First-principles data

rev-vdW-DF2 gives the band of the O-H stretch of OH bonded to Mo (one mode per cell) at the reacting site after the step O-MoCl4* + H2O + H2O → O-MoCl3(OH)* + HCl + H2O (earlier: MoCl5 binds at O-H and loses Cl as HCl) on OH-terminated α-cristobalite SiO2(101) with 4.9 single Si-OH groups per nm² (1.6 nm² supercell) (remark: not checked against measurements; the product may have lower forms) an IR intensity per cell with the field normal to the surface of 7.9 km/mol. r2SCAN+rVV10 predicts that the band of the antisymmetric deformation of SiH3 bonded to Ge (4 modes per cell) at the reacting site after the step Si2H6(g) → SiH3* + SiH3* (at two bonded surface atoms (bare Ge and bare Ge)) on Si(110) covered with hydrogen except at the reacting site (1.3 nm² supercell) (remark: not checked against measurements; this method's intensities are noisy on Si and Ge, and weak ones by twofold or more; the product may have lower forms) has an IR intensity per cell with the field normal to the surface of 4.0 km/mol.